- V_O–NH complex near the a-Al2O3/β-Ga2O3(-201) interface, 1.1 Å inside β-phase Ga2O3 from interface #1: r2SCAN (remark: one site in one model; not checked against measurements) E_bind (>0 = bound) relative to free NH•, charge 0 before and after 5.23 eV, binding energy (positive if bound) relative to a free NH radical (Fermi level at mid-gap of β-Ga2O3) 5.23 eV, binding energy (positive if bound) relative to a free NH radical (Fermi level at the CBM of β-Ga2O3) 5.23 eV
- O vacancy with extra NH, near the a-SiO2/a-InGaZnO4 interface, 3.3 Å deep in a-InGaZnO4, measured from interface 1: HSE06 (remark: one site in one model; includes a wider rearrangement of the stack; a lower structure may be missing; the passivant doesn't stay bonded at the defect; an unsure charge correction; its depth differs with its charge; not checked against measurements) Eb vs. free NH radical (EF = E_VBM of a-InGaZnO4, positive if bound) 7.73 eV, energy required to remove the bound NH as a free radical with the electron chemical potential at mid-gap of amorphous InGaZnO4 2.48 eV
- O vacancy with added NH near the interface of Al2O3 on GaN(0001), interface 1, GaN (0001) (Ga face)/amorphous Al2O3, d = 0.8 Å into the Al2O3: HISS (remark: one site in one model; not checked against measurements) E_bind (>0 = bound) relative to free NH•, charge +1 before and after 4.11 eV, E_bind (>0 = bound) relative to free NH•, charge 0 before and after 6.33 eV, NH removal energy to a free NH radical with EF at the GaN conduction-band minimum 6.33 eV